DFT results

r2SCAN, quasi-harmonic to first order predicts that orthorhombic lanthanum scandate has a mean linear thermal expansion coefficient at 300 K from r2SCAN of 7.6 ppm/K, an average linear thermal expansion coefficient from 300 to 1000 K calculated with r2SCAN of 8.8 ppm/K, a r2SCAN-calculated mean Grüneisen constant at 300 K of 1.48 and a r2SCAN thermal pressure coefficient at 300 K of 3.74 MPa/K. r2SCAN predicts that the (112) face of W5Si3-type Cr5Si3 has a vacuum work function of 4.08 eV.